First-principles data

Formula  Space group  Case  Theory  Remark  Result  expt.
Cd3STe2  Imm2  -  PBEsol+D3(BJ)  -  lowest optical phonon at the zone centre (negative if imaginary) 28.24 cm⁻¹  -
CuSeO3  P-1  at 6 GPa  rVV10  not the ground state  lowest optical phonon at the zone centre (negative if imaginary) 77.44 cm⁻¹  -
IrCs4O4  C2/m  -  DFT (PBEsol)  -  lowest optical phonon at the zone centre (negative if imaginary) 55.96 cm⁻¹  -
4H-SiC  P63mc  at 5 GPa  DFT (PBEsol)  -  lowest optical phonon at the zone centre (negative if imaginary) 188.4 cm⁻¹; mean lattice thermal conductivity at 300 K 485.4 W/(m K); lattice thermal conductivity across the c axis at 300 K 518.4 W/(m K); lattice thermal conductivity along the c axis at 300 K 419.6 W/(m K); mean lattice thermal conductivity at 300 K with a single isotope of each element 553.2 W/(m K)  SiC (4H, P63mc): thermal conductivity 4.8 W/(cm K) (single crystal, 5e+15 carriers per cm³, in the basal plane, 298 K, n-type, steady-state temperature difference); SiC (4H, P63mc) at ambient pressure: thermal conductivity 5 W/(cm K), thermal conductivity 324 W/(m K) (single crystal, along c, 300 K, semi-insulating)
CdHg2Zn2S5  R3m  -  DFT (PBEsol)  -  lowest optical phonon at the zone centre (negative if imaginary) 21.64 cm⁻¹  -
stannite HgCu2SiTe4  I-42m  biaxial ε_∥ = +3%, (110) plane  DFT (PBEsol)  -  lowest optical phonon at the zone centre (negative if imaginary) 35.74 cm⁻¹  -
Au2In2Se3S  Pm  -  r2SCAN+D3(BJ)  -  lowest optical phonon at the zone centre (negative if imaginary) 35.11 cm⁻¹  -
Zr2N2Se  P63/mmc  at 8 GPa  hybrid DFT (HSE06)  -  lowest optical phonon at the zone centre (negative if imaginary) 82.57 cm⁻¹  -
Ta2TiSi2C5  P3m1  -  DFT (r2SCAN)  -  lowest optical phonon at the zone centre (negative if imaginary) 54.22 cm⁻¹  -
TaHf3O  Pm-3m  uniaxial strain ε = +3% along [110]  DFT (r2SCAN)  -  lowest optical phonon at the zone centre (negative if imaginary) 102.2 cm⁻¹  -
MnV2  I4/mmm  -  hybrid DFT (HSE06)  -  lowest optical phonon at the zone centre (negative if imaginary) 252.4 cm⁻¹  -
CsLiTiF6  P312  -  DFT (r2SCAN)  -  lowest optical phonon at the zone centre (negative if imaginary) 50.09 cm⁻¹; mean electronic relative permittivity 2.105; long-wavelength refractive index (mean over directions) 1.451; birefringence (extraordinary less ordinary index) 0.003  -
SrBi2O4  R-3m  +4.5% uniaxial strain along [11-20], other dimensions held  CHGNet 0.3.0+D3(BJ) (machine-learned potential)  -  lowest optical phonon at the zone centre (negative if imaginary) 41.55 cm⁻¹  -
CuAl3P2Se2  P-4m2  -1% biaxial strain in the (001) plane  DFT (r2SCAN)  -  lowest optical phonon at the zone centre (negative if imaginary) 64.19 cm⁻¹  -
HgZn4Te5  I-4m2  +1.2% shear strain between [100] and [001]  Stillinger-Weber (force field)  -  lowest optical phonon at the zone centre (negative if imaginary) 36.14 cm⁻¹  -
ZrCuSn  P63mc  -  DFT (PBEsol)  -  lowest optical phonon at the zone centre (negative if imaginary) 90.78 cm⁻¹  -
ZnS  P3m1  +1% biaxial strain in the (10-10) plane  DFT (PBEsol)  -  lowest optical phonon at the zone centre (negative if imaginary) 27.24 cm⁻¹  -
PtPdIn  C2/m  +1.8% shear strain between [010] and [001]  DFT (PBEsol)  -  lowest optical phonon at the zone centre (negative if imaginary) 73.94 cm⁻¹  -
Sc2InY2N5  C2/m  -  DFT (PBEsol)  -  lowest optical phonon at the zone centre (negative if imaginary) 95.56 cm⁻¹  -
ScSnTe  P4/nmm  +1% biaxial strain in the (001) plane, other dimensions held  DFT (PBEsol)  -  lowest optical phonon at the zone centre (negative if imaginary) 41.02 cm⁻¹  -
MoO3-II  P21/m  -  r2SCAN+rVV10  -  lowest optical phonon at the zone centre (negative if imaginary) 99.22 cm⁻¹  -
cubic SnRuMn2  F-43m  -  SevenNet-l3i5 (machine-learned potential)  -  lowest optical phonon at the zone centre (negative if imaginary) 140.0 cm⁻¹  -
Y2Ag2Ga  Cmmm  on the lattice of Y2Cu2Ga  MACE-MPA-0 (machine-learned potential)  -  lowest optical phonon at the zone centre (negative if imaginary) 56.69 cm⁻¹  -
WCdBa2O6  I4/m  -  DFT (LDA)  -  lowest optical phonon at the zone centre (negative if imaginary) 45.11 cm⁻¹  -
Al5Co4Ru  P4/mmm  -  DFT (PBEsol)  -  lowest optical phonon at the zone centre (negative if imaginary) 99.83 cm⁻¹; resistivity from phonons at 300 K (in the basal plane) 7.242 μΩ cm; resistivity from phonons at 300 K (along c) 7.803 μΩ cm; electron-phonon coupling constant λ 0.095; electrons' mean free path at 300 K 35.77 nm  -
GaInPSb  P3m1  +6.75% [0001]/[1-100] shear strain  hybrid DFT (HSE06)  -  lowest optical phonon at the zone centre (negative if imaginary) 48.41 cm⁻¹  -
TaSn3C  Pm-3m  -  LDA+SOC  -  lowest optical phonon at the zone centre (negative if imaginary) -34.37 cm⁻¹  -
Al2Pt2YMg  P-3m1  -  DFT (PBEsol)  -  lowest optical phonon at the zone centre (negative if imaginary) 79.16 cm⁻¹  -
CrGe2  P6222  lattice fixed to that of CrSi2  DFT (r2SCAN)  -  lowest optical phonon at the zone centre (negative if imaginary) 152.1 cm⁻¹  -
Ag4KCsRb2Se4  C2/m  lattice fixed to that of Rb2CsKAg4Te4  DFT (PBEsol)  -  lowest optical phonon at the zone centre (negative if imaginary) 29.26 cm⁻¹  -
Ge3Si7  R3m  biaxial ε_∥ = +1.5%, (0001) plane  DFT (r2SCAN)  -  lowest optical phonon at the zone centre (negative if imaginary) 66.13 cm⁻¹  -
Sn3Pb3SeS5  Cm  biaxial ε_∥ = +0.75%, (100) plane  DFT (PBEsol)  -  lowest optical phonon at the zone centre (negative if imaginary) 43.76 cm⁻¹  -